Crystal	Symmetry	System	Theory	Remark	Average volume per atom [A^3/atom]
Sn3Ge4Te7	C2/m, #12	(010)-plane biaxial strain: -3%	r2SCAN	-	27.7
ordered Zr0.5Ti0.5N	C2/m, #12	under uniaxial strain of -4.5% in the [001] direction	r2SCAN	-	10.6
MoGeSi	I4mm, #107	-	MACE-MPA-0 (machine-learned potential)	-	14.5
IrAg	R-3m	-	LDA	-	14.9
B2NAs	Imm2, #44	-	rVV10	-	13.9
TiMoCoPt	F-43m	-	EAM (force field)	not the ground state	15.0
Sr2Ag2CTe	P-6m2, #187	-	PBEsol	-	23.9
RuPd2Pt3Si3	Amm2, #38	-	r2SCAN	-	14.5